Calculated properties

r²SCAN run on aluminium nitride (P63mc), (10-10) cleavage through a layer of substitutional Si on Al sites, wurtzite-type, 1 Si per 4 planar primitive cells (1.62 at./nm²), electrically neutral cell, fracture through the 1.79 Å gap between atomic planes, Al and N in the outermost layer of each face finished: normal traction Tn at rigid opening δ = 2.2 Å = 5.26 GPa
RPBE//rev-vdW-DF2 run on the reaction Zr(CH3)Cp2Cl* → ZrCp2Cl* + CH3* on Al-terminated D023-ZrAl3(110) (remark: this method puts whole depositions too far uphill) finished: energy change of the surface reaction, each species adsorbed on its own = -0.43 eV